First-principles data

Compound, Symmetry, System, Functional, Remark, Result
bare Ru(0001) surface, -, "band of the umbrella of CH3 bonded to Al (one mode per cell) at the reacting site after the step AlMe2(OiPr) → AlMe(OiPr)* + Me*, cell area 1.0 nm²", r2SCAN+rVV10, not checked against measurements; the product may have lower forms, "infrared intensity (per cell, field normal to the surface) 5.2 km/mol"
cubic RuSi, "Pm-3m, no. 221", "solute Co atoms, element-rich limits at μi = μi(pure element) or where a vacancy formation energy reaches zero, other compounds neglected", RPBE on r2SCAN geometries, the same calculation in r2SCAN missed its lab check; a structure wasn't relaxed in its final electronic state; may not be converged with the cell's size; this route is in doubt, "equilibrium activation energy of diffusion by Si vacancies, from its most stable site (Ru-rich) 3.28 eV; equilibrium activation energy of diffusion by Si vacancies, from its most stable site (Si-rich) 4.70 eV"
a-In–Ga–Zn–O with cation ratio In:Ga:Zn = 3:1:1, -, "In atom (bonded to 6 O; 3.41 Å from the defect) at an O vacancy holding two H (charge 0; as two H on metals; the missing O was bonded to 3 In and 1 Zn; nearest metals In at 2.1 Å, In at 2.1 Å, Zn at 2.3 Å, In at 2.5 Å and Zn at 2.9 Å)", HSE06 on r2SCAN geometries, "such values missed their lab check, which had only other elements; a learned potential made the glass", quadrupole coupling C_Q of ¹¹⁵In -141 MHz
hydroxylated (001) face of monoclinic-phase ZrO2 bearing 7.5 bridging OH groups per square nanometer, -, "C atom (in CH3AlCl; bonded to 3 H and Al) of the adsorbed product of the step O-H* + AlMe2Cl → O-AlMeCl* + CH4, at a coverage of 0.93/nm²", r2SCAN ΔSCF on r2SCAN+rVV10 geometries, "its lab check passed, but had no case like this; the product may have lower forms", "core-level C 1s binding energy (from the vacuum level of the adsorbate-free surface, calibrated to one measured line) 287.94 eV"
a-In–Ga–Zn–O with cation ratio In:Ga:Zn = 1:2:1, -, "O atom (bonded to 1 In, 1 Ga and 2 Zn; 3.59 Å from the defect) at an O vacancy holding two H (charge +2; as one H on metal and a hydroxyl; the missing O was bonded to 1 In, 1 Ga and 1 Zn; nearest metals Zn at 1.9 Å, Ga at 2.1 Å, In at 2.9 Å, Ga at 3.3 Å and Ga at 3.3 Å)", DFT (r2SCAN), "not checked against measurements; a learned potential made the glass; without the cell's charged background, about 0.2 eV higher per unit of positive charge; with the core hole its sign may differ", initial-state O 1s binding-energy shift (relative to its element's mean in the defect-free film) 0.07 eV; initial-state O 1s binding-energy shift (relative to the same atom without the defect) -0.02 eV
"F/NH-terminated a-Si3N4 (4.3 F/nm², 4.3 NH/nm²)", -, "etch step ClF3(g) → ClF2 (on a further N) + F (on the site's own Si), with none of the surface's bonds parted (the first reaction of ClF3 near the Si-N back bond of (*N)SiF3; once the site has reacted with 2 HF), r(Si–F) 1.57, 1.58 and 1.58 Å, r(Si–N) 1.67 Å in the initial state, 1.16 nm² cell", rev-vdW-DF2//r2SCAN+rVV10, "r2SCAN+rVV10 missed its lab check on barriers; another bond may react more easily; its edge-sharing tetrahedra may be unusually reactive; one patch of a glass that a learned potential made; one site of one small amorphous model; the surface is metastable, as it has a lower form", activation barrier (from the adsorbed state) 0.10 eV; transition-state energy (relative to the separated reactants) -1.15 eV
amorphous Al2O3 film on amorphous InGaZn4O7, -, Al atom (bonded to 4 O at 1.70 to 1.80 Å; 2.7 Å from the defect's centre; 1.4 Å into the amorphous InGaZn4O7 from the interface) at an O vacancy with added N (charge +2; spin moment 1 μB; 0.6 Å into the amorphous InGaZn4O7 from the interface) in a stack, HSE06 ΔSCF, atoms' shifts narrowly missed their lab check; one small model of the interface; the mean of any spin-split line; includes a wider rearrangement of the stack; the frozen core made Al's shifts 12% off in test molecules, core-level Al 2p binding-energy shift (relative to the same atom without the defect) 0.48 eV
F/a-SiO2 at 4.1 F atoms nm⁻², -, "N atom (in C8H24MoN4; bonded to 2 C and Mo; one of 3 alike) of reacted Mo(NMe2)4 (inserted into a surface Si-O bond), at a coverage of 0.69/nm²", HSE06 ΔSCF on r2SCAN+rVV10 geometries, "its lab check passed, but had no case like this; one small patch, and a learned potential made the glass; the surface is metastable, as it has a lower form; other products may be lower", "core-level N 1s binding energy (from the vacuum level of the adsorbate-free surface, calibrated to one measured line) 403.18 eV"
PdSi, Pnma, "free-standing 0.86 nm thick (010) film, 5 atomic layers, 300 K, current along [100]", RPBE on rescaled r2SCAN geometries, not checked against measurements, ballistic conductance per width (Fermi level shifted by -0.2 eV) 5.82 G₀/nm; ballistic conductance per width (Fermi level shifted by -0.1 eV) 5.91 G₀/nm; ballistic conductance per width (Fermi level shifted by +0.1 eV) 5.01 G₀/nm; ballistic conductance per width (Fermi level shifted by +0.2 eV) 4.06 G₀/nm
a bilayer of GaSe-type Ga2SSe (Se-Ga-Ga-S from the bottom) on ZrS2 midway between AbC AccA and AbC BaaB stacking, -, "sites lettered from the bottom, anions in capitals, strained to a common lattice", HSE06-D3(BJ) on r2SCAN+rVV10 geometries, not checked against measurements, electrostatic potential step (vacuum above minus below) -184.6 mV
ordered Hf0.5Zr0.5O2, "Pc, no. 7", "Co incorporated on the Hf sublattice, polar orthorhombic phase, alternating Hf/Zr (001) layers, charge state 0, S = 5/2, approximately C1 symmetry", PBEsol on HSE06 geometries, "a lower, rearranged state exists", net spin on all the Co atoms 3.04 electrons; net spin on all the Hf atoms 0.01 electrons; net spin on all the O atoms 1.92 electrons; net spin on all the Zr atoms 0.03 electrons
Si (Fd-3m) with Be on 3.12% of the Si sites (1.5×10²¹ cm⁻³), -, "periodic array of neutral dopants, at the undoped r2SCAN lattice, no spin-orbit coupling", DFT (r2SCAN), not checked against measurements, shift of the valence band edge on doping (aligned at the host's cores) 0.332 eV; spectral weight kept by the valence band edge 91 %; share of the valence band edge on Be 7.0 %; shift of the conduction band edge on doping (aligned at the host's cores) 0.190 eV; spectral weight kept by the conduction band edge 98 %; share of the conduction band edge on Be 1.1 %
interstitial H near the interface of amorphous Al2O3 on monolayer WSe2, -, "3.3 Å into the amorphous Al2O3 from interface 2, bonded to 1 O at charge +1, bonded to 2 Al at charge -1, Fermi level at the VBM of monolayer WSe2, against H2 molecules", HSE06+D3(BJ), one site in one model; includes a wider rearrangement of the stack; not checked against measurements, formation energy (charge +1) -1.14 eV
hexagonal TaSi2, "P6222, no. 180", K incorporated on the Si sublattice, DFT (r2SCAN), not checked against measurements, solution energy (against bulk K and bulk Si) 6.73 eV
In in place of Cu at the Σ = 5 (310) symmetric tilt grain boundary (tilt axis [001]) in θ-CuAl2, -, "Cu substitutional site, 2.0 Å off the boundary plane, 1 solute/0.91 nm²", DFT (r2SCAN), not checked against measurements, segregation energy from a substitutional site in bulk CuAl2 (negative if bound) -0.30 eV
CH3OH* → CH3* + OH* on C6H6/Mo(110) (C6H6 precoverage = 1.7 nm⁻²), -, surface cell area 1.75 nm², optB88-vdW//rev-vdW-DF2, the same calculation in rev-vdW-DF2 missed its lab check on clean surfaces' barriers; the program warned about an electronic state; the clean surface's cell may differ in width, "energy of the transition state less that on the clean surface, both relative to the gas -0.02 eV"
amorphous HfO2 on amorphous In2O3, -, O atom (bonded to 3 Hf at 2.06 to 2.40 Å; 1.9 Å from the defect's centre; 1.6 Å into the amorphous HfO2 from the interface) at an O vacancy (charge +2; at the interface) in a stack, hybrid DFT (HSE06), one small model of the interface; includes a wider rearrangement of the stack, intrinsic-atomic-orbital (IAO) charge of O (ground state) -0.82 e
reaction [La(C4H5O6)(H2O)7]²⁺ ⇌ [La(C4H4O6)(H2O)7]⁺ + H⁺ in aqueous solution, -, "ligand, in any protonation state: L-tartrate", ωB97M-V/C-PCM//B3LYP-D4 with no outer waters and a literature proton hydration energy, the same calculation in ωB97M-V/SMD missed its lab check, pKa at 25 °C -11.0
the aqueous cleavage of the Si-C bond of Si(OH)F2-CH2SiH3 (a cluster model of SiC or SiCO) by H3PO4, -, "3 further explicit waters, etchant at 1 mol/L, associative path", ωB97M-V/SMD//B3LYP-D4, this method missed its lab check, "Gibbs energy of the reactant complex relative to the separated reactants (25 °C) 18.6 kJ/mol; Gibbs energy of the first transition state relative to the separated reactants (Si-O forms, 25 °C) 35.9 kJ/mol; Gibbs energy of the intermediate relative to the separated reactants (adduct, 25 °C) 33.6 kJ/mol; Gibbs energy of the second transition state relative to the separated reactants (Si-C breaks and 2 H transfers, 25 °C) 164.0 kJ/mol; Gibbs energy of the product complex relative to the separated reactants (25 °C) -51.2 kJ/mol"
BiSbTe3, P2/m, "Y on Bi's site, an ordered alloy", r2SCAN+rVV10 with HSE06 band edges, this method missed its lab check, only stable charge 0.00 e
lithium at the Σ3 (111)[1-10] symmetric tilt grain boundary in fcc copper, -, "Cu substitutional site, 2.1 Å off the boundary plane, 1 solute/0.66 nm²", DFT (r2SCAN), this method missed its lab check, segregation energy from a substitutional site in bulk Cu (negative if bound) 0.00 eV
zinc-blende GaAs, -, "pair made of Be incorporated on the Ga sublattice and S incorporated on the As sublattice, charge 0, atom: As with 1 Be at 2.30 Å and 3 Ga at 2.44 to 2.46 Å, 2.3 Å from the defect", DFT (r2SCAN), -, Bader charge of As (ground state) -0.92 e; change in the Bader charge of As (from the perfect crystal) -0.25 e
cubic CaF2, -, "La incorporated on the Ca sublattice, net spin moment: 0 μB for charge -1, 1 μB for charge -2", hybrid DFT (HSE06), a lower electronic state was found; such energies were too low in their lab check, vertical photoionization energy (electron release from charge -2) 1.25 eV; vertical emission energy if radiative (hole capture at charge -2) 8.19 eV
Si–Si bond rupture on H₂O attack in aqueous medium (silicon represented by the cluster SiH(SiH3)2–SiH3), -, "microsolvated by 2 additional waters, in pure water, direct adduct-free channel", r2SCAN-D4/SMD//B3LYP-D4, this method missed its lab check; the change with temperature is unreliable, "log10 of the Eyring rate per bond in s⁻¹ (80 °C, in pure water) -10.0; log10 of the Eyring rate per bond in s⁻¹ (160 °C, in pure water) -7.2"